| formula | symmetry | case | functional | remark | result |
|---|---|---|---|---|---|
| alpha-lithium metaaluminate | R-3m | +0.5% biaxial strain in the (11-20) plane | rigid-ion Morse (force field) | - | energy relative to the unstrained cell 0.453 meV/atom; mean in-plane stress, positive in tension 1.808 GPa |
| WVO4 | Cmmm | +1% biaxial strain in the (001) plane | LDA | - | lattice constant a 6.649 Å; lattice constant b 6.788 Å; lattice constant c 2.684 Å; density 8.192 g/cm³; mean distance to the nearest neighbour 1.925 Å; shortest distance from V to its first shell of neighbours 1.919 Å |
| Ta2PdS6 | - | atomically thin sheet | PBEsol | - | density of states within about 0.2 eV of the Fermi level 0.158 states/eV per atom |
| Mg2ZnO3 | P-3m1 | -2.4% biaxial strain in the (0001) plane | PBEsol | - | volume 9.1 Å³ per atom |
| AuInSi | I4mm | on the lattice of CuInSi | rev-vdW-DF2 | - | theoretical band gap 0.00 eV |
| In2GaAlS6 | P-6m2 | at 2 GPa | PBEsol | - | mean electron mass 0.11 electron masses |
| Sc5AlN6 | P31m | - | PBEsol | - | volume 12.7 Å³ per atom |
| Al3As2P | P3m1 | - | PBE | - | energy of formation -0.53 eV per atom |
| TaNb2 | Fmmm | -2.4% biaxial strain in the (001) plane | PET-MAD-S 1.6 (machine-learned potential) | - | volume 18.0 Å³ per atom |
| KSn3P3 | Pnma | -3.6% uniaxial strain along [010], other dimensions held | PBE | - | hole mass (harmonic mean over directions) 0.841 m_e; uniaxial stress, positive in tension -3.112 GPa |
| RhCo4Ni | P3m1 | - | PET-OMat-S (machine-learned potential) | without LO-TO splitting | top optical phonon 265 cm⁻¹ |
| AuBS2 | I-42d | - | PBE | - | theoretical smallest direct gap 1.548 eV |